α-cristobalite SiO2(101) with 4.9 single silanols per nm², reaction O-Mn(C5H5)* + H2O → O-Mn(OH)* + CpH (co-reactant's ligand exchange; following O-H* + MnCp2 → O-Mn(C5H5)* + CpH; the grafted Mn is bonded to one O and one OH of the surface), 1.63 nm² cell by r2SCAN+rVV10 (remark: the reference surface isn't in its lowest form; the reference surface relaxed to a lower form) => Bader charge of the reacting Mn atom at the transition state 1.48 e, Bader charge of the reacting O atom at the transition state -1.22 e, Bader charge of the reacting H atom at the transition state 0.41 e